Simulation summary

| crystal | space group | theory | result |
|---|---|---|---|
| Li4Y5Tl4 | I4/m | r2SCAN meta-GGA | mean Bader basin volume V_Bader of Li 4.2 Å3; mean Bader basin volume V_Bader of Y 20.9 Å3; mean Bader basin volume V_Bader of Tl 51.5 Å3 |
| La3Ga3Al2SnO14 | P321 | r2SCAN meta-GGA | DOS effective mass md* of the conduction band 0.46 m₀; effective density of states at the conduction band edge at room temperature 7.9e+18 cm^-3; energy separation to the next conduction band 0.91 eV; effective mass of holes 4.7 m₀; valence band DOS mass 7.3 m₀; NV (300 K) 5e+20 cm^-3 |